First-principles data

According to HSE06, PdFeCl4 [I-4] (two-up, two-down spin sequence) has a largest local magnetic moment (spin contribution) of 3.560 μ_B and an energy referenced to the calculation started from parallel spins of -2.355 meV per Fe atom.
According to HISS, MnBiO3 [Pm-3m] has a largest local magnetic moment (spin contribution) of 3.644 μ_B. Experiment gives MnBiO3 (monoclinic perovskite, C2) an ordered moment of 3.2 μB (for Mn, 20 K, neutron powder diffraction).